DFT results

crystal  case  method  remark  increase in infrared intensity per cell (equivalent single line of the same height) [km/mol]
adsorbate-free Si(001)-(2x1)  gain peak (mostly the Si-H stretch of SiH3 bonded to Si; the higher in wavenumber of 2 such) in the infrared difference spectrum (after less before, reacting groups only, field normal to the surface, 20 cm-1 line width) of the step Si2H6(g) → Si2H5* + H* (at neighbouring atoms of two dimers in one row (bare Si and bare Ge)), lateral cell size 2.4 nm²  r²SCAN+rVV10  not checked against measurements; this method's intensities are noisy on Si and Ge, and weak ones by twofold or more; the product may have lower forms  48